Within r2SCAN+rVV10, a neutral I vacancy (next to 4 Na and 2 Rb) in RbNa4I5 in C2/m (30-atom cell, from the pure elements) (remark: doubtful: it includes the strain energy of another functional's geometry) is found to have a defect formation energy of 4.17 eV.

Within v2-sregTM, V₄NbTi in F4̄3m is found to have a density of states within about 0.4 eV of the Fermi level of 1.692 states/eV per atom.

Within GGA-PBEsol, the (10-11) surface of GaSiO3 in P-31m (10.1 Å film) is found to have an ionization potential of 6.98 eV.

A neutral hafnium-site vacancy (V_Hf) in Zr₂Hf₂C₃O in R3̄m (32 atoms/cell) was studied in HSE06 hybrid DFT, where its density of states within about 0.4 eV of the Fermi level equals 0.135 states/eV per atom.

Within PET-OMat-S (machine-learned potential), Ge4S6SeTe in R3m is found to have a shear modulus (Hill average) of 23.44 GPa, a Young's modulus (Hill average) of 60.30 GPa, an elastic constant C11 of 77.71 GPa, an elastic constant C12 of 28.59 GPa, an elastic constant C13 of 28.34 GPa and an elastic constant C33 of 99.42 GPa.

Within HISS, a (100)-oriented surface of PbCs₂Cl₂Br₂ in I4/mmm (11.2 Å thick film) is found to have a calculated smallest direct gap of 4.326 eV.

A (100)-oriented surface of CoCeGe in P4/nmm (4.1 Å thick film) was studied in BEEF-vdW, where its density of states within about 0.2 eV of the Fermi level equals 1.616 states/eV per atom, its spin polarisation near the Fermi level equals 62.41 % and its largest spin moment on one atom equals 0.514 μB.

An indium atom occupying a mercury lattice site (In_Hg) (site 3 of 3) in Hg₃SSe₂ in Cc (on 1 of 18 sublattice sites) was studied in r2SCAN meta-GGA (remark: doubtful), where its substitution energy equals -0.75 eV.